First-principles data

As2 Cs5 Ga1 (#166) by r2SCAN+rVV10 -> heat of formation -0.39 eV atom⁻¹
Ag1 K1 Pm2 S4 (#63) by r2SCAN+rVV10 -> heat of formation -1.85 eV atom⁻¹